First-principles data

crystal, space group, method, ΔEf [eV/atom]
CaFeVO5, P-1, r²SCAN, -2.57
CaMnO2 (calcium manganese oxide), R-3m, r2SCAN+U, -2.61
Mg2TiB4O, R-3m, PBE, -1.06
LiLuPtGe (lithium lutetium platinum germanide), F-43m, PBE, -0.82